Computed values

Calculations on an O atom (of a hydroxyl; neighbours Zn at 2.05 Å (which has 4 O), In at 2.16 Å (6 O), In at 2.57 Å (6 O); H at 0.968 Å; 0.97 Å from the defect) at interstitial H (charge +1; as a hydroxyl; nearest metals Zn at 2.4 Å, In at 2.6 Å, In at 2.7 Å, Ga at 2.9 Å and In at 3.4 Å) in low-density amorphous structure of InGaZnO4 at 5.53 grams per cubic centimetre (1 eV broadening, energy scale calibrated to ZnO's measured peak) with r²SCAN with half a core hole (remark: such values missed their lab check; a learned potential made the glass; includes a lasting rearrangement of the glass) yield an O K-edge XANES onset energy at σ = 0.25 Mb of 533.15 eV, an O K-edge XAS intensity-weighted average energy (IWAE, 528–548 eV) of 539.95 eV, an O K-edge XANES peak energy (peak 1 of 3) of 536.0 eV, a position of the 2nd of 3 oxygen K-edge absorption peaks of 538.3 eV and an O K-edge XAS peak energy E_peak (3rd of 3) of 540.5 eV.